[r²SCAN] tetragonal ordered BaMg0.75Zn0.25 (P4/mmm, tetragonal): absorption of a small sphere in water (400 to 700 nm) = 30 μm²/μm³, absorption of a small sphere in water (700 to 1350 nm) = 10 μm²/μm³
[r²SCAN] cubic GeNiSr (P2_13, cubic): absorption of a small sphere in water (400 to 700 nm) = 25 μm²/μm³, absorption of a small sphere in water (700 to 1350 nm) = 6.0 μm²/μm³
[r²SCAN] hexagonal Be2Zr (P6/mmm, hexagonal): absorption of a small sphere in water (400 to 700 nm) = 25 μm²/μm³, absorption of a small sphere in water (700 to 1350 nm) = 5.7 μm²/μm³
[r²SCAN] tetragonal AuMnZr2 (P4/mmm, tetragonal): absorption of a small sphere in water (400 to 700 nm) = 19 μm²/μm³, absorption of a small sphere in water (700 to 1350 nm) = 5.4 μm²/μm³
[r²SCAN] rhombohedral Rh8Y3Zn (R3m, rhombohedral): absorption of a small sphere in water (400 to 700 nm) = 14 μm²/μm³, absorption of a small sphere in water (700 to 1350 nm) = 3.3 μm²/μm³
[r²SCAN] orthorhombic CaLa2N2 (Immm, orthorhombic): absorption of a small sphere in water (400 to 700 nm) = 12 μm²/μm³, absorption of a small sphere in water (700 to 1350 nm) = 15 μm²/μm³
[r²SCAN] La2YAg2 (P4/mbm): absorption of a small sphere in water (400 to 700 nm) = 31 μm²/μm³, absorption of a small sphere in water (700 to 1350 nm) = 5.0 μm²/μm³
[r²SCAN] cubic CuGaPtTi (F-43m, cubic): absorption of a small sphere in water (400 to 700 nm) = 11 μm²/μm³, absorption of a small sphere in water (700 to 1350 nm) = 2.8 μm²/μm³
[r²SCAN] tetragonal AuGe3La2Ni4 (P-4m2, tetragonal): absorption of a small sphere in water (400 to 700 nm) = 21 μm²/μm³, absorption of a small sphere in water (700 to 1350 nm) = 6.6 μm²/μm³
[r²SCAN] LaMgIn6 (P4/mmm): absorption of a small sphere in water (400 to 700 nm) = 12 μm²/μm³, absorption of a small sphere in water (700 to 1350 nm) = 2.0 μm²/μm³
[r²SCAN] Sc4SnN2S (P-6m2): absorption of a small sphere in water (400 to 700 nm) = 21 μm²/μm³, absorption of a small sphere in water (700 to 1350 nm) = 5.3 μm²/μm³
[r2SCAN+rVV10] monoclinic Ge3La6S2Se (C2/m, monoclinic): absorption of a small sphere in water (400 to 700 nm) = 15 μm²/μm³, absorption of a small sphere in water (700 to 1350 nm) = 7.9 μm²/μm³